Computed values

crystal, space group, case, theory, mean transverse normal strain [%]
Sn2Ge5Si, P3m1, +1.5% uniaxial strain along [0001], r2SCAN, -0.212
tetragonal strontium molybdenum fluoride (SrMoF6), No. 87, uniaxial strain ε = +1% along [110], r2SCAN, -0.014
wurtzite BP, -, uniaxial strain ε = +1.6% along [0001], r2SCAN, -0.060
trigonal intermetallic MoPt2Au2, No. 164, uniaxial strain ε = +2% along [1-100], r2SCAN, -0.832
trigonal magnesium zinc selenide (MgZnSe2), No. 156, uniaxial strain ε = -2% along [0001], r2SCAN, 0.568
rhombohedral InGa5BAs7, No. 160, uniaxial strain ε = -1.5% along [0001], r2SCAN, 0.311
tetragonal B2PAs, No. 122, uniaxial strain ε = -1.5% along [110], r2SCAN, 0.173
tetragonal cesium actinium fluoride (CsAcF4), No. 123, uniaxial strain ε = +3% along [001], r2SCAN, -0.598
rhombohedral magnesium lead tin sulfide (Mg2Pb2SnS5), No. 160, uniaxial strain ε = -1.2% along [0001], r2SCAN, 0.394
rhombohedral In7P2As3Sb2, No. 160, uniaxial strain ε = -0.75% along [1-100], r2SCAN, 0.235
trigonal TiSiC2, No. 156, uniaxial strain ε = -1% along [0001], HSE06, 0.204
tetragonal intermetallic YZrIr2Al, No. 119, uniaxial strain ε = +2.4% along [001], r2SCAN, -0.954
tetragonal magnesium zinc oxide (MgZnO2), No. 123, uniaxial strain ε = -1% along [110], r2SCAN, 0.319
InAl2N3, P3m1, +2% uniaxial strain along [0001], r2SCAN, -0.378
AlBP2, P3m1, -1% uniaxial strain along [11-20], r2SCAN, 0.165
trigonal HfSiC2, No. 156, uniaxial strain ε = +1% along [0001], r2SCAN, -0.313